DFT results

Calculations on an O atom (bonded to 2 In and 2 Zn; 3.68 Å from the defect) at an O vacancy holding two H (charge 0; as two H on metals; the missing O was bonded to 2 In and 1 Ga; nearest metals Ga at 1.9 Å, In at 2.0 Å, In at 2.5 Å, Zn at 3.1 Å and Ga at 3.4 Å) in amorphous InGaZnO4 (cooled at 3 K/ps) with r²SCAN (remark: such values missed their lab check; a learned potential made the glass) yield a quadrupole coupling C_Q of ¹⁷O of -1.56 MHz and a field-gradient asymmetry η of 0.20.